First-principles data

[PBEsol on HSE06 geometries] 4H-SiC slab with SiO2-covered polar surfaces, Si vacancy (charge -1; spin moment 1 μB; 1.4 Å into the 4H-SiC from the interface at the C face (000-1) of 4H-SiC; nearest its centre are C at 0.5 Å, C at 1.7 Å and C at 1.7 Å) in a stack (remark: atoms' shifts narrowly missed their lab check; one small model of the interface; atoms move off their sites): defect-induced chemical shift of the silicon 2p binding energy (initial state, one atom, higher-valued of 2 environments at 3.0 Å from the defect centre) = -0.35 eV, initial-state O 1s binding energy shift due to the defect, for a single atom 3.0 Å from the defect centre = -0.43 eV, initial-state ΔBE(Si 2p) due to the defect (single atom, lower ΔBE of 2 site types 3.1 Å from defect center) = -0.80 eV, average initial-state Si 2p BE shift due to the defect for the 3 atoms in the higher-valued of 2 groups 3.1 Å from its center = -0.40 eV